Computed values

| Crystal | Symmetry | Theory | V/N [Å3/atom] |
|---|---|---|---|
| Fr<sub>2</sub>CsK<sub>3</sub>Cl<sub>6</sub> | C2/m, #12 | PET-MAD-S 1.6+D3(BJ) (machine-learned potential) | 36.8 |